Within HSE, yttrium on the silicon site in zinc-blende Si0.5Ge0.5 (an ordered alloy, charge 0, spin 1/2, about Cs symmetry, nucleus: Ge with 3 Si at 2.37 to 2.39 Å and 1 Y at 2.82 Å, part of the defect and with the most spin) (remark: sensitive to the k-mesh) is found to have a N↑ − N↓ in the atom's Voronoi cell of 0.387 electrons, a net s-electron spin within the atom's projector augmented-wave sphere of 0.037 electrons, a N_p↑ − N_p↓ in the atom's PAW sphere of 0.195 electrons and a N_d↑ − N_d↓ in the atom's PAW sphere of -0.001 electrons. Strontium on the hafnium site neighboring tungsten on the hafnium site in monoclinic hafnium oxide in P21/c (charge +1, spin 1/2, about C1 symmetry, nucleus: Hf with 7 O at 1.97 to 2.56 Å, 2.08 Å from the atom with the most spin) was studied in DD-PBE0 on HSE06 geometries (remark: this charge is never the stable one; the isotropic part lacks core polarization), where its ¹⁷⁷Hf isotropic hyperfine parameter a_iso equals -24.8 MHz and its dipolar ¹⁷⁷Hf hyperfine coupling constant T (A∥ = a_iso + 2T) equals -0.88 MHz. the gas-phase dissociative electron attachment e⁻ + WHEt5 → WHEt4 + C2H5⁻ was studied in PBE0-D3(BJ)//ωB97X-D3(BJ) (remark: not checked against measurements), where its thermochemical threshold at 0 K equals 1.85 eV. anatase TiO2 with 2 Y for Ti and 1 Mo for Ti in 16 formula units (lowest arrangement found, stress-free) was studied in r2SCAN+rVV10 (remark: this method missed its lab check; the rutile cell is partly reconstructed; the rutile cell can't hold a distortion that may lower it; these methods wrongly put other TiO2 phases below rutile), where its ΔE vs. rutile equals 11.8 meV per formula unit.